First-principles data

[PBEsol (partly with r2SCAN force constants) + T-matrix and Boltzmann transport] GaN, Cu incorporated on the Ga sublattice, charge q = 0, 2S = 2, n_def = 1×10²⁰ cm⁻³ (remark: the same calculation in r2SCAN missed its lab check; leaves out scattering by the defect's spin or reorientation; rough, as its electronic state depends on the k-points; sensitive to a small gap between the defect's levels): mode-averaged phonon-defect scattering rate at ν = 1 THz = 2.4 ns⁻¹, mode-averaged phonon-defect scattering rate at ν = 1.5 THz = 20 ns⁻¹, mode-averaged phonon-defect scattering rate at ν = 2 THz = 120 ns⁻¹, mode-averaged phonon-defect scattering rate at ν = 3 THz = 83 ns⁻¹, mode-averaged phonon-defect scattering rate at ν = 4 THz = 68 ns⁻¹, mode-averaged phonon-defect scattering rate at ν = 6 THz = 39 ns⁻¹
[r2SCAN + T-matrix and Boltzmann transport] monoclinic HfO2 [P21/c, No. 14], Fe interstitial defect, q = +2, S = 2/2, without phonon–carrier scattering, n_def = 1×10²⁰ cm⁻³ (remark: this method missed its lab check on dopants that give free carriers; the defect's scattering is probably a little low; leaves out scattering by the defect's spin or reorientation; the host's anharmonic force constants fit less well than usual): mode-averaged phonon-defect scattering rate at ν = 1.5 THz = 3.7 ns⁻¹, mode-averaged phonon-defect scattering rate at ν = 2 THz = 9.7 ns⁻¹, mode-averaged phonon-defect scattering rate at ν = 3 THz = 57 ns⁻¹, mode-averaged phonon-defect scattering rate at ν = 4 THz = 81 ns⁻¹, mode-averaged phonon-defect scattering rate at ν = 6 THz = 110 ns⁻¹, mode-averaged phonon-defect scattering rate at ν = 8 THz = 92 ns⁻¹
[r2SCAN + T-matrix and Boltzmann transport] AlN, Ta incorporated on the Al sublattice, 1 × 10²⁰ cm⁻³ defects in the +1 charge state, 1 unpaired electron each, excluding scattering by free carriers (remark: this method missed its lab check on dopants that give free carriers; the defect's scattering is probably a little low; leaves out scattering by the defect's spin or reorientation; the force constants are rough): mode-averaged phonon-defect scattering rate at ν = 2 THz = 40 ns⁻¹, mode-averaged phonon-defect scattering rate at ν = 3 THz = 220 ns⁻¹, mode-averaged phonon-defect scattering rate at ν = 4 THz = 190 ns⁻¹, mode-averaged phonon-defect scattering rate at ν = 6 THz = 85 ns⁻¹, mode-averaged phonon-defect scattering rate at ν = 8 THz = 97 ns⁻¹, mode-averaged phonon-defect scattering rate at ν = 12 THz = 100 ns⁻¹
[HSE06 (partly with r2SCAN force constants) + T-matrix and Boltzmann transport] 4H-CSi [P63mc, No. 186], Cl interstitial defect, 4H, q = +1, without phonon-carrier scattering, n_def = 1×10²⁰ cm⁻³ (remark: the same calculation in r2SCAN missed its lab check on dopants that give free carriers; the defect's scattering is probably a little low): mode-averaged phonon-defect scattering rate at ν = 2 THz = 0.20 ns⁻¹, mode-averaged phonon-defect scattering rate at ν = 3 THz = 1.5 ns⁻¹, mode-averaged phonon-defect scattering rate at ν = 4 THz = 16 ns⁻¹, mode-averaged phonon-defect scattering rate at ν = 6 THz = 92 ns⁻¹, mode-averaged phonon-defect scattering rate at ν = 8 THz = 110 ns⁻¹, mode-averaged phonon-defect scattering rate at ν = 12 THz = 92 ns⁻¹
[HSE06 (partly with r2SCAN force constants) + T-matrix and Boltzmann transport] c-In2O3, As incorporated on the O sublattice, q = +3, As relaxed into a vacancy–As_i-like complex, phonon–electron scattering omitted, n_def = 1 × 10^20 cm^-3 (remark: the same calculation in r2SCAN missed its lab check on dopants that give free carriers; the defect's scattering is probably a little low): mode-averaged phonon-defect scattering rate at ν = 0.5 THz = 0.34 ns⁻¹, mode-averaged phonon-defect scattering rate at ν = 1 THz = 7.7 ns⁻¹, mode-averaged phonon-defect scattering rate at ν = 1.5 THz = 110 ns⁻¹, mode-averaged phonon-defect scattering rate at ν = 2 THz = 200 ns⁻¹, mode-averaged phonon-defect scattering rate at ν = 3 THz = 190 ns⁻¹, mode-averaged phonon-defect scattering rate at ν = 4 THz = 180 ns⁻¹
[HSE06 (partly with r2SCAN force constants) + T-matrix and Boltzmann transport] AsIn, vanadium incorporated on the In sublattice, charge q = 0, 2S = 2, n_def = 1×10²⁰ cm⁻³ (remark: the same calculation in r2SCAN missed its lab check; leaves out scattering by the defect's spin or reorientation): mode-averaged phonon-defect scattering rate at ν = 0.5 THz = 0.055 ns⁻¹, mode-averaged phonon-defect scattering rate at ν = 1 THz = 1.4 ns⁻¹, mode-averaged phonon-defect scattering rate at ν = 1.5 THz = 13 ns⁻¹, mode-averaged phonon-defect scattering rate at ν = 2 THz = 50 ns⁻¹
[HSE06 (partly with r2SCAN force constants) + T-matrix and Boltzmann transport] ZnInGaO4 [R3m], Ag on Zn's site, ordered model, charge +1, no free-carrier scattering, 1e20 defects/cm³ (remark: the same calculation in r2SCAN missed its lab check on dopants that give free carriers; the defect's scattering is probably a little low; the real, disordered material conducts heat much less well): mode-averaged phonon-defect scattering rate at ν = 0.5 THz = 0.048 ns⁻¹, mode-averaged phonon-defect scattering rate at ν = 1 THz = 0.95 ns⁻¹, mode-averaged phonon-defect scattering rate at ν = 1.5 THz = 9.4 ns⁻¹, mode-averaged phonon-defect scattering rate at ν = 2 THz = 130 ns⁻¹, mode-averaged phonon-defect scattering rate at ν = 3 THz = 60 ns⁻¹, mode-averaged phonon-defect scattering rate at ν = 4 THz = 59 ns⁻¹
[HSE06 (partly with r2SCAN force constants) + T-matrix and Boltzmann transport] MgO, Sb incorporated on the Mg sublattice, 1×10²⁰ cm⁻³ of defects in the -1 charge state, neglecting phonon-carrier scattering (remark: the same calculation in r2SCAN missed its lab check on dopants that give free carriers; the defect's scattering is probably a little low): mode-averaged phonon-defect scattering rate at ν = 2 THz = 740 ns⁻¹, mode-averaged phonon-defect scattering rate at ν = 3 THz = 720 ns⁻¹, mode-averaged phonon-defect scattering rate at ν = 4 THz = 450 ns⁻¹, mode-averaged phonon-defect scattering rate at ν = 6 THz = 360 ns⁻¹, mode-averaged phonon-defect scattering rate at ν = 8 THz = 260 ns⁻¹, mode-averaged phonon-defect scattering rate at ν = 12 THz = 290 ns⁻¹
[HSE06 (partly with r2SCAN force constants) + T-matrix and Boltzmann transport] InP, C interstitial defect, 1×10²⁰ cm⁻³ of defects in the +2 charge state, neglecting phonon-carrier scattering (remark: the same calculation in r2SCAN missed its lab check on dopants that give free carriers; the defect's scattering is probably a little low; from a small supercell, whose images affect the defect strongly): mode-averaged phonon-defect scattering rate at ν = 0.5 THz = 0.29 ns⁻¹, mode-averaged phonon-defect scattering rate at ν = 1 THz = 21 ns⁻¹, mode-averaged phonon-defect scattering rate at ν = 1.5 THz = 110 ns⁻¹, mode-averaged phonon-defect scattering rate at ν = 2 THz = 64 ns⁻¹, mode-averaged phonon-defect scattering rate at ν = 3 THz = 72 ns⁻¹
[HSE06 (partly with r2SCAN force constants) + T-matrix and Boltzmann transport] OZn, N incorporated on the O sublattice, neutral charge state, 1 unpaired electron, defect concentration 1 × 10²⁰ cm⁻³ (remark: the same calculation in r2SCAN missed its lab check; leaves out scattering by the defect's spin or reorientation; the change in the bonds probably reaches beyond the atoms calculated): mode-averaged phonon-defect scattering rate at ν = 1.5 THz = 12 ns⁻¹, mode-averaged phonon-defect scattering rate at ν = 2 THz = 27 ns⁻¹, mode-averaged phonon-defect scattering rate at ν = 3 THz = 28 ns⁻¹, mode-averaged phonon-defect scattering rate at ν = 4 THz = 16 ns⁻¹
[r2SCAN + T-matrix and Boltzmann transport] β-Ga2O3 [C2/m], C on O's site, threefold (two tetrahedral Ga neighbors) O site, charge -1, 1 unpaired electron, no free-carrier scattering, 1e20 defects/cm³ (remark: this method missed its lab check on dopants that give free carriers; the defect's scattering is probably a little low; leaves out scattering by the defect's spin or reorientation; the longest shear waves are probably too slow): mode-averaged phonon-defect scattering rate at ν = 1 THz = 0.073 ns⁻¹
[PBEsol (partly with r2SCAN force constants) + T-matrix and Boltzmann transport] zinc-blende BP, Cl interstitial defect, 1×10²⁰ cm⁻³ of defects in the +1 charge state, neglecting phonon-carrier scattering (remark: the same calculation in r2SCAN missed its lab check on dopants that give free carriers; from a small supercell, whose images affect the defect strongly): mode-averaged phonon-defect scattering rate at ν = 1.5 THz = 0.10 ns⁻¹, mode-averaged phonon-defect scattering rate at ν = 2 THz = 0.49 ns⁻¹, mode-averaged phonon-defect scattering rate at ν = 3 THz = 110 ns⁻¹, mode-averaged phonon-defect scattering rate at ν = 4 THz = 8.6 ns⁻¹, mode-averaged phonon-defect scattering rate at ν = 6 THz = 110 ns⁻¹, mode-averaged phonon-defect scattering rate at ν = 8 THz = 100 ns⁻¹